YSF (Pnma); r2SCAN; theoretical smallest direct gap 3.778 eV
Fe-Co compound Fe5Co (Cmmm), at the lattice parameters of Fe5Ir; r2SCAN; mean distance to the nearest neighbour 2.502 Å; mean distance from the Co site to its 8 nearest neighbours 2.506 Å